Calculations on monoclinic Li4Zr2Se3S3 [No. 8] with PBEsol0+SOC yield a calculated bandgap energy of 2.39 eV.